First-principles data

## monoclinic (P21/c) ZrO2 with Sc on 12.5% of the cation sites and compensating vacancies on 3.12% of the O sites, stress-free, one quasi-random Zr28Sc4O62 cell
r2SCAN results
remark: not checked against measurements
calculated band gap (counting any defect levels): 3.9 eV

## Gd-substituted m-phase HfO₂ (P21/c) with a Gd cation fraction of 12.5% and a compensating O-vacancy fraction of 3.12%, Hf₂₈Gd₄O₆₂ SQS supercell, one configuration, matched to the polar phase's (001) plane at +2% biaxial strain, own lowest-energy orientation
HSE06 on r2SCAN+rVV10 geometries results
remark: not checked against measurements; 4f levels left out
calculated band gap (counting any defect levels): 5.3 eV

## wurtzite AlN alloyed with Sc at 8.33% of the cation sites, zero stress, one Al₄₄Sc₄N₄₈ SQS supercell, coherent switching path through the planar layered-hexagonal structure
HSE06 on r2SCAN+rVV10 geometries results
calculated band gap (at the transition state): 4.2 eV

## polar o-HfO₂ with 50% of the cations replaced by Zr, fully relaxed Hf₁₆Zr₁₆O₆₄ supercell, one special quasi-random structure
HSE06 on r2SCAN+rVV10 geometries results
calculated band gap (counting any defect levels): 5.7 eV

## wurtzite AlN alloyed with Gd at 16.7% of the cation sites, fully relaxed Al₄₀Gd₈N₄₈ supercell, one special quasi-random structure
HSE06 results
remark: this method missed its lab check; 4f levels left out
calculated band gap (counting any defect levels): 4.5 eV

## wurtzite GaN with Sr on 8.33% of the cation sites and Ti on 8.33% of the cation sites, stress-free, one quasi-random Ga40Sr4Ti4N48 cell
r2SCAN results
remark: the same calculation in HSE06 missed its lab check
calculated band gap (counting any defect levels): 1.9 eV

## 5-layer stack of WS2 in AbA BcB CaC BcB AbA stacking, stacking notation starts at the bottom, capitals mark anions
HSE06 on r2SCAN+rVV10 geometries results
remark: not checked against measurements
calculated band gap: 1.7 eV

## polar orthorhombic ZrO₂ whose cation sites are 12.5% La and 6.25% Ti, with 3.12% of the O sites vacant to compensate, fully relaxed Zr₂₆La₄Ti₂O₆₂ supercell, one special quasi-random structure
HSE06 on r2SCAN+rVV10 geometries results
remark: not checked against measurements; the polar phase is strongly distorted
calculated band gap (counting any defect levels): 4.5 eV

## polar Pca2₁ phase of Hf₀.₅Zr₀.₅O₂ with 6.25 cat.% Ga and 6.25 cat.% Ta, fully relaxed Hf₁₄Zr₁₄Ga₂Ta₂O₆₄ supercell, one special quasi-random structure
r2SCAN results
remark: not checked against measurements
calculated band gap (counting any defect levels): 4.2 eV

## TiO₂ (anatase, 8 f.u. cell, 1 S in place of O), SG P1, stress = 0
HSE06 on r2SCAN+rVV10 geometries results
remark: not checked against measurements; functionals give different space groups
calculated band gap: 2.8 eV

## SrTiO₃ crystallized in a perovskite lattice, epitaxial (001) film fully strained on CaRuO₃, I4cm phase
HSE06 on r2SCAN+rVV10 geometries results
remark: not checked against measurements
calculated band gap: 3.7 eV

## Ge/Ti co-doped tetragonal Hf₀.₅Zr₀.₅O₂ (P42/nmc) with 3.12% Ge and 3.12% Ti on the cation sites, fully relaxed Hf₁₅Zr₁₅GeTiO₆₄ supercell, one special quasi-random structure
r2SCAN+rVV10 results
remark: not checked against measurements
calculated band gap (counting any defect levels): 3.8 eV

## brookite-phase TiO₂ with 2 erbium substituted for titanium and 1 oxygen vacancy for every 8 formula units, most stable of the configurations tested, unstressed P1̄ structure
HSE06 on r2SCAN+rVV10 geometries results
remark: not checked against measurements; the brookite cell is partly reconstructed; the brookite cell's phonons weren't tested; 4f levels left out
calculated band gap: 4.3 eV

## polar Pca2₁ phase of HfO₂ with 6.25 cat.% Mg and 12.5 cat.% Ta, fully relaxed Hf₂₆Ta₄Mg₂O₆₄ supercell, one special quasi-random structure
LDA results
remark: not checked against measurements
calculated band gap (counting any defect levels): 3.4 eV

## perovskite cell of 8 BaTiO₃ units with 5 of its barium atoms replaced by calcium, one quasi-random cell, stress-free, space group Pmm2
HSE06 on r2SCAN+rVV10 geometries results
remark: not checked against measurements
calculated band gap: 3.5 eV

## wurtzite-structure ZnO with an overall cation-site Mg fraction of 25% and the dopants filling adjacent cation layers along c in turn, mechanically free, Zn₃₆Mg₁₂O₄₈ cell, lowest of the unconstrained pathways found for reversing the polarization of 48 formula units
HSE06 on r2SCAN+rVV10 geometries results
calculated band gap (at the transition state): 3.0 eV

## polar orthorhombic (Pca21) HfO2 with Ca on 3.12% of the cation sites and compensating vacancies on 1.56% of the O sites, clamped to the polar phase's (111) plane at -2% biaxial strain, in its own lowest orientation, one quasi-random Hf31CaO63 cell
HSE06 on r2SCAN+rVV10 geometries results
remark: not checked against measurements
calculated band gap (counting any defect levels): 5.3 eV

## Ca-substituted Ruddlesden-Popper Sr₂TiO₄ (2 Ca on Sr sites per 4 f.u.), most stable configuration found, cell and ions fully relaxed, Cm symmetry
DD-PBE0 on r2SCAN+rVV10 geometries results
remark: not checked against measurements; its symmetry isn't settled
calculated band gap: 3.8 eV

## Ruddlesden-Popper Sr3Ti2O7 with 2 Al for Ti and 1 O vacancy in 2 formula units, lowest arrangement found, stress-free, space group Cmmm
HSE06 on r2SCAN+rVV10 geometries results
remark: not checked against measurements
calculated band gap: 4.2 eV

## magnesium-doped ZrO₂ in the polar Pca2_1 phase, Mg on 3.12% of cation sites with compensating V_O on 1.56% of O sites, (111) film, in-plane biaxial strain -3%, a single quasi-random Zr₃₁MgO₆₃ configuration
r2SCAN results
remark: not checked against measurements
calculated band gap (counting any defect levels): 4.1 eV

## tetragonal (P42/nmc) HfO2 with Sr on 3.12% of the cation sites and compensating vacancies on 1.56% of the O sites, clamped to the polar phase's (001) plane at -3% biaxial strain, in its own lowest orientation, one quasi-random Hf31SrO63 cell
LDA results
remark: not checked against measurements; the tetragonal cell is distorted, and is tetragonal only on average
calculated band gap (counting any defect levels): 4.1 eV

## polar orthorhombic ZrO₂ whose cation sites are 6.25% La and 3.12% Ce, with 1.56% of the O sites vacant to compensate, fully relaxed Zr₂₉La₂CeO₆₃ supercell, one special quasi-random structure
HSE06 results
remark: not checked against measurements
calculated band gap (counting any defect levels): 4.1 eV

## perovskite SrTiO₃ with 1 Al and 1 Nb both substituting for Ti per 4 formula units, most stable of the configurations tested, unstressed P4/m structure
PBEsol results
remark: not checked against measurements
calculated band gap: 1.6 eV

## perovskite BaSnO3, stress-free, space group Pm-3m
HSE06 on r2SCAN+rVV10 geometries results
remark: not checked against measurements
calculated band gap: 2.6 eV

## Sc-doped wurtzite GaN with Sc on 33.3% of cation sites, confined to alternate (0001) planes, unstrained Ga₃₂Sc₁₆N₄₈ supercell
PBEsol results
remark: the same calculation in HSE06 missed its lab check
calculated band gap (counting any defect levels): 2.3 eV

## zinc-doped Hf₀.₅Zr₀.₅O₂ in the polar Pca2_1 phase, Zn on 6.25% of cation sites with compensating V_O on 3.12% of O sites, zero stress, one Hf₁₅Zr₁₅Zn₂O₆₂ SQS supercell, coherent switching, oxygen moving across the cation planes, Pbcm pathway
HSE06 on r2SCAN+rVV10 geometries results
calculated band gap (at the transition state): 4.8 eV

## layered hexagonal phase of Al₀.₈₃Sc₀.₁₇N with a lutetium cation fraction of 12.5%, constrained to stay flat, fully relaxed Al₃₄Sc₈Lu₆N₄₈ supercell, one special quasi-random structure
r2SCAN+rVV10 results
remark: the same calculation in HSE06 missed its lab check
calculated band gap (counting any defect levels): 2.1 eV

## zinc-blende phase of Al₀.₆₇Sc₀.₃₃N in which magnesium substitutes for 8.33% of the cations and oxygen for 8.33% of the anions, fully relaxed Al₂₈Sc₁₆Mg₄N₄₄O₄ supercell, one special quasi-random structure
HSE06 on r2SCAN+rVV10 geometries results
remark: this method missed its lab check
calculated band gap (counting any defect levels): 3.8 eV

## t-phase HfO₂ (space group P42/nmc) with 6.25 cation% Si, Hf₃₀Si₂O₆₄ SQS supercell, one configuration, matched to the polar phase's (001) plane at +1% biaxial strain, own lowest-energy orientation
r2SCAN+rVV10 results
remark: not checked against measurements; the tetragonal cell is distorted, and is tetragonal only on average
calculated band gap (counting any defect levels): 5.1 eV

## Mo-doped polar orthorhombic (Pca2_1) HfO₂ with Mo on 6.25% of the cation sites and compensating vacancies on 3.12% of the cation sites, 0 GPa, one Hf₂₉Mo₂O₆₄ quasirandom supercell, spatially uniform +P to −P switching, tetragonal pathway
HSE06 on r2SCAN+rVV10 geometries results
remark: the tetragonal structure is distorted
calculated band gap (at the transition state): 3.1 eV

## anatase TiO2 with 2 Mg for Ti and 2 O vacancies in 8 formula units, lowest arrangement found, stress-free, space group P21
DD-PBE0 on r2SCAN+rVV10 geometries results
remark: not checked against measurements; the anatase cell is probably only metastable; the anatase cell is partly reconstructed
calculated band gap: 5.3 eV

## monoclinic (P21/c) Hf0.5Zr0.5O2 with Gd on 6.25% of the cation sites and compensating vacancies on 1.56% of the O sites, clamped to the polar phase's (001) plane at +3% biaxial strain, in its own lowest orientation, one quasi-random Hf15Zr15Gd2O63 cell
r2SCAN results
remark: not checked against measurements; 4f levels left out
calculated band gap (counting any defect levels): 4.3 eV